Calculated properties

At the PBEsol on rescaled r²SCAN geometries level, the V_C–F complex in Ta₂AlC (space group No. 194) (F next to 3 Ta and 3 Al, including the vacancy's formation, F taken from HF with release of H2, removed C referred to the pure element) (remark: not checked against measurements; a site further from the vacancy may bind it more) shows an E_sol (no ZPE) of 3.68 eV and a heat of solution with the ZPE correction calculated in r2SCAN of 3.64 eV.
At the RPBE on r²SCAN geometries level, Ge_N in TaN (space group No. 189) (remark: not checked against measurements; may not be converged with the cell's size) shows a Ge impurity formation energy, referenced to bulk Ge and N₂ of 6.43 eV.